Simulation summary

SnCdTe2 [R-3m], (11-20) surface, 8.7 Å film | GGA-PBEsol (remark: doubtful: the gap is so narrow that the bands may be crossed or inverted) | calculated electronic band gap: 0.06 eV
LiSc<sub>2</sub>Pt intermetallic [Fm-3m, cubic], (110) face, t<sub>film</sub> = 4.6 Å | GGA-PBEsol | calculated electronic band gap: 0.00 eV
zirconium germanate [I4<sub>1</sub>/a, tetragonal] | HSE06@PBE | calculated electronic band gap: 5.89 eV
silica [Cc, monoclinic], (010) face, t<sub>film</sub> = 8.8 Å | PBE0@PBE | calculated electronic band gap: 4.34 eV [measured: bulk SiO2 (phase not stated): band gap = 9.0 eV (300 K)]